Computed values

Calculations on Al2Ni (P-3m1) with DFT-PBEsol yield a cell length a of 2.778 Å, a lattice constant c of 6.057 Å, a calculated density of 4.620 g/cc and an average nearest-neighbour interatomic distance of 2.453 Å.